Simulation summary

When a short-circuited Ru(0001)/HfO<sub>2</sub>(111)/Ru(0001) capacitor with a polar Pca2_1 film (6 cation planes thick, hcp Ru strained to fit the film, abrupt single-domain model, polarization counted from cubic fluorite, with 1 O added for each outermost cation at its top interface, polarized toward the top interface, at the interface that the polarization points away from) is calculated with r2SCAN+rVV10 (remark: not checked against measurements), the d<sub>int</sub> (last cation plane of the film to first plane of the electrode) is 2.92 Å, the buckling of the interfacial electrode plane is 0.15 Å, the QTAIM charge per unit area on the closer half of the electrode is 1.46 e/nm², the ⟨q<sub>Bader</sub>⟩ of the film's outermost O atoms is -1.24 e and the maximum height of the film's O atoms above its outermost cation plane is 1.00 Å.
When the Ag(001)/P4mm-KNbO<sub>3</sub>(001)/Ag(001) junction in short circuit (17 cation planes thick, ending in NbO2, fcc Ag strained to fit the film, started as one domain, polarity named as it started, at the interface that the polarization points toward) is calculated with r2SCAN+rVV10 (remark: not checked against measurements; the film split into two opposed domains, so its polarization and field are only means), the d<sub>int</sub> (last cation plane of the film to first plane of the electrode) is 2.71 Å, the buckling of the interfacial electrode plane is 0.00 Å, the QTAIM charge per unit area on the closer half of the electrode is 0.62 e/nm², the ⟨q<sub>Bader</sub>⟩ of the film's outermost O atoms is -1.21 e and the maximum height of the film's O atoms above its outermost cation plane is 0.23 Å.
We ran r2SCAN+rVV10 on a short-circuited Mo(110)/Hf<sub>0.5</sub>Zr<sub>0.5</sub>O<sub>2</sub>(001)/Mo(110) capacitor with a polar Pca2_1 film (8 cation planes thick, ordered alloy, bcc Mo strained to fit the film, single domain, polarization counted from cubic fluorite, with Sn in place of all the outermost cations at its top interface, polarized away from the top interface, at the interface that the polarization points away from) (remark: not checked against measurements; an interface reacted) and found that its d<sub>int</sub> (last cation plane of the film to first plane of the electrode) is 2.81 Å, its buckling of the interfacial electrode plane is 0.33 Å, its QTAIM charge per unit area on the closer half of the electrode is 6.22 e/nm², its ⟨q<sub>Bader</sub>⟩ of the film's outermost O atoms is -1.12 e and its maximum height of the film's O atoms above its outermost cation plane is 1.65 Å.
We ran r2SCAN+rVV10 on a shorted capacitor of wurtzite Al0.67Sc0.33N (0001) between Mo(110) electrodes (8 cation planes thick, ordered alloy with zigzag chains of the rarer cation, bcc Mo strained to fit the film, single domain, with In in place of all the outermost cations at its top interface, polarized away from the top interface, at the interface that the polarization points away from) (remark: not checked against measurements; an interface reacted) and found that its d<sub>int</sub> (last cation plane of the film to first plane of the electrode) is 3.25 Å, its buckling of the interfacial electrode plane is 0.65 Å, its QTAIM charge per unit area on the closer half of the electrode is 10.34 e/nm², its ⟨q<sub>Bader</sub>⟩ of the film's outermost N atoms is -1.26 e and its maximum height of the film's N atoms above its outermost cation plane is 3.24 Å.
When a shorted capacitor of tetragonal (P4mm) PbTiO3 (001) between Cu(001) electrodes (16 cation planes thick, ending in TiO2 below and PbO above, fcc Cu strained to fit the film, abrupt single-domain model, polarized toward the top interface, at the interface that the polarization points away from) is calculated with r2SCAN+rVV10 (remark: not checked against measurements; the electrode is strained by up to 8.7%), the d<sub>int</sub> (last cation plane of the film to first plane of the electrode) is 2.25 Å, the buckling of the interfacial electrode plane is 0.00 Å, the QTAIM charge per unit area on the closer half of the electrode is 2.88 e/nm², the ⟨q<sub>Bader</sub>⟩ of the film's outermost O atoms is -1.20 e and the maximum height of the film's O atoms above its outermost cation plane is 0.33 Å.
When a shorted capacitor of wurtzite Al0.67Sc0.33N (0001) on Mo(110) and under Ti-ended TiN(111) (8 cation planes thick, ordered alloy with zigzag chains of the rarer cation, bcc Mo and rock-salt TiN strained to fit the film, abrupt single-domain model, polarized toward the top interface, at the interface that the polarization points toward) is calculated with r2SCAN+rVV10 (remark: not checked against measurements; the top electrode is strained by up to 5.6%), the d<sub>int</sub> (last cation plane of the film to first plane of the electrode) is 2.61 Å, the buckling of the interfacial electrode plane is 0.23 Å, the QTAIM charge per unit area on the closer half of the electrode is 0.03 e/nm², the ⟨q<sub>Bader</sub>⟩ of the film's outermost N atoms is -2.23 e and the maximum height of the film's N atoms above its outermost cation plane is -0.51 Å.
When a wurtzite Al<sub>0.75</sub>Y<sub>0.25</sub>N(0001) film sandwiched between N-terminated HfN(111) electrodes under short-circuit conditions (8-cation-layer film, minority cations ordered in zigzag chains, rocksalt HfN electrodes strained to the film lattice, monodomain with sharp interfaces, at the contact where P points toward the electrode) is calculated with r2SCAN+rVV10 (remark: not checked against measurements; an electrode reconstructed), the d<sub>int</sub> (last cation plane of the film to first plane of the electrode) is 2.01 Å, the buckling of the interfacial electrode plane is 0.21 Å, the QTAIM charge per unit area on the closer half of the electrode is -4.98 e/nm², the ⟨q<sub>Bader</sub>⟩ of the film's outermost N atoms is -2.27 e and the maximum height of the film's N atoms above its outermost cation plane is -0.39 Å.
When a ferroelectric Pca2_1 Hf<sub>0.5</sub>Zr<sub>0.5</sub>O<sub>2</sub>(001) film sandwiched between O-terminated IrO<sub>2</sub>(100) electrodes under short-circuit conditions (8 cation planes thick, ordered alloy, rutile IrO2 strained to fit the film, abrupt single-domain model, polarization counted from cubic fluorite, with 1/2 O added for each outermost cation at its top interface, polarized toward the top interface, at the interface that the polarization points toward) is calculated with r2SCAN+rVV10 (remark: not checked against measurements; an electrode reconstructed; the film reconstructed here), the d<sub>int</sub> (last cation plane of the film to first plane of the electrode) is 1.84 Å, the buckling of the interfacial electrode plane is 0.65 Å, the QTAIM charge per unit area on the closer half of the electrode is 0.15 e/nm², the ⟨q<sub>Bader</sub>⟩ of the film's outermost O atoms is -1.14 e and the maximum height of the film's O atoms above its outermost cation plane is 1.77 Å.
When a ferroelectric Pca2_1 Hf<sub>0.5</sub>Zr<sub>0.5</sub>O<sub>2</sub>(001) film sandwiched between O-terminated RuO<sub>2</sub>(100) electrodes under short-circuit conditions (8 cation planes thick, ordered alloy, rutile RuO2 strained to fit the film, abrupt single-domain model, polarization counted from cubic fluorite, with 1/2 O added for each outermost cation at its top interface, polarized toward the top interface, at the interface that the polarization points away from) is calculated with r2SCAN+rVV10 (remark: not checked against measurements), the d<sub>int</sub> (last cation plane of the film to first plane of the electrode) is 1.74 Å, the buckling of the interfacial electrode plane is 0.37 Å, the QTAIM charge per unit area on the closer half of the electrode is -0.42 e/nm², the ⟨q<sub>Bader</sub>⟩ of the film's outermost O atoms is -1.00 e and the maximum height of the film's O atoms above its outermost cation plane is 1.59 Å.
We ran r2SCAN+rVV10 on a shorted capacitor of wurtzite Al0.75Y0.25N (0001) between B-ended ZrB2(0001) electrodes (8 cation planes thick, ordered alloy with zigzag chains of the rarer cation, AlB2-type ZrB2 strained to fit the film, abrupt single-domain model, at the interface that the polarization points away from) (remark: not checked against measurements; the electrode is strained by up to 5.6%) and found that its d<sub>int</sub> (last cation plane of the film to first plane of the electrode) is 2.32 Å, its buckling of the interfacial electrode plane is 0.52 Å, its QTAIM charge per unit area on the closer half of the electrode is 5.09 e/nm², its ⟨q<sub>Bader</sub>⟩ of the film's outermost N atoms is -2.21 e and its maximum height of the film's N atoms above its outermost cation plane is 0.56 Å.
We ran r2SCAN+rVV10 on a wurtzite Al<sub>0.67</sub>Sc<sub>0.33</sub>N(0001) film sandwiched between Ti-terminated TiN(111) electrodes under short-circuit conditions (8 cation planes thick, ordered alloy with zigzag chains of the rarer cation, rock-salt TiN strained to fit the film, single domain, with Si in place of all the outermost cations at its top interface, polarized away from the top interface, at the interface that the polarization points toward) (remark: not checked against measurements; the electrode is strained by up to 5.6%; an interface reacted) and found that its d<sub>int</sub> (last cation plane of the film to first plane of the electrode) is 2.60 Å, its buckling of the interfacial electrode plane is 0.21 Å, its QTAIM charge per unit area on the closer half of the electrode is 0.05 e/nm², its ⟨q<sub>Bader</sub>⟩ of the film's outermost N atoms is -2.23 e and its maximum height of the film's N atoms above its outermost cation plane is -0.54 Å.
We ran r2SCAN+rVV10 on a ferroelectric Pca2_1 Hf<sub>0.5</sub>Zr<sub>0.5</sub>O<sub>2</sub>(001) film sandwiched between Ti-terminated TiN(111) electrodes under short-circuit conditions (8 cation planes thick, ordered alloy, rock-salt TiN strained to fit the film, abrupt single-domain model, polarization counted from cubic fluorite, with Y in place of all the outermost cations and 1/2 O removed for each outermost cation at its top interface, polarized toward the top interface, at the interface that the polarization points toward) (remark: not checked against measurements; the film reconstructed here) and found that its d<sub>int</sub> (last cation plane of the film to first plane of the electrode) is 2.81 Å, its buckling of the interfacial electrode plane is 0.12 Å, its QTAIM charge per unit area on the closer half of the electrode is 0.27 e/nm², its ⟨q<sub>Bader</sub>⟩ of the film's outermost O atoms is -1.49 e and its maximum height of the film's O atoms above its outermost cation plane is 1.48 Å.
We ran r2SCAN+rVV10 on a wurtzite-phase Ga<sub>0.67</sub>Sc<sub>0.33</sub>N (0001) layer between two grounded Hf (0001) contacts (8 cation planes thick, ordered alloy with zigzag chains of the rarer cation, hcp Hf strained to fit the film, single domain, at the interface that the polarization points toward) (remark: not checked against measurements; an interface reacted; the film reconstructed here) and found that its d<sub>int</sub> (last cation plane of the film to first plane of the electrode) is 2.27 Å, its buckling of the interfacial electrode plane is 0.59 Å, its QTAIM charge per unit area on the closer half of the electrode is 21.57 e/nm², its ⟨q<sub>Bader</sub>⟩ of the film's outermost N atoms is -1.76 e and its maximum height of the film's N atoms above its outermost cation plane is 3.15 Å.
We ran r2SCAN+rVV10 on a shorted capacitor of polar (Pca21) Hf0.5Zr0.5O2 (001) between RuAl(110) electrodes (8 cation planes thick, ordered alloy, CsCl-type RuAl strained to fit the film, abrupt single-domain model, polarization counted from cubic fluorite, with 1/2 O added and 1/2 H added for each outermost cation at its top interface, polarized away from the top interface, at the interface that the polarization points toward) (remark: not checked against measurements; the film reconstructed here) and found that its d<sub>int</sub> (last cation plane of the film to first plane of the electrode) is 2.42 Å, its buckling of the interfacial electrode plane is 0.50 Å, its QTAIM charge per unit area on the closer half of the electrode is 0.37 e/nm², its ⟨q<sub>Bader</sub>⟩ of the film's outermost O atoms is -1.38 e and its maximum height of the film's O atoms above its outermost cation plane is 0.89 Å.
We ran r2SCAN+rVV10 on a short-circuited W(110)/HfO<sub>2</sub>(001)/W(110) capacitor with a polar Pca2_1 film (8 cation planes thick, bcc W strained to fit the film, abrupt single-domain model, polarization counted from cubic fluorite, with 1/2 N added for each outermost cation at its top interface, polarized toward the top interface, at the interface that the polarization points toward) (remark: not checked against measurements) and found that its d<sub>int</sub> (last cation plane of the film to first plane of the electrode) is 2.69 Å, its buckling of the interfacial electrode plane is 0.44 Å, its QTAIM charge per unit area on the closer half of the electrode is 4.50 e/nm², its ⟨q<sub>Bader</sub>⟩ of the film's outermost N atoms is -1.47 e, its ⟨q<sub>Bader</sub>⟩ of the film's outermost O atoms is -1.26 e and its maximum height of the film's N atoms above its outermost cation plane is 1.53 Å.
We ran r2SCAN+rVV10 on a w-GaN(0001) capacitor with IrO<sub>2</sub>-terminated SrIrO<sub>3</sub>(001) electrodes under short-circuit boundary conditions (8 cation planes thick, cubic perovskite SrIrO3 strained to fit the film, single domain, at the interface that the polarization points away from) (remark: not checked against measurements; an electrode reconstructed; an interface reacted) and found that its d<sub>int</sub> (last cation plane of the film to first plane of the electrode) is 2.63 Å, its buckling of the interfacial electrode plane is 2.95 Å, its QTAIM charge per unit area on the closer half of the electrode is -0.73 e/nm², its ⟨q<sub>Bader</sub>⟩ of the film's outermost N atoms is -1.20 e and its maximum height of the film's N atoms above its outermost cation plane is 1.96 Å.